Simulation summary

Tl2WO6 (P321, trigonal) by r²SCAN+rVV10 => bulk modulus 139 GPa
Cs2Hf2CP2 (I4/mmm, tetragonal) by r²SCAN+rVV10 => net moment 0.00 μB per atom
YAlO3 (Pnma, orthorhombic) by HSE06 => calculated least direct gap 7.46 eV, density 5.37 g/cm³, energy above competing phases 7 meV/atom [experiment: density 5.36 g/cm³ (GdFeO3 type)]
(11-23)-oriented Ti2FeAl3 surface (R-3m, rhombohedral) by r²SCAN => work function 4.21 eV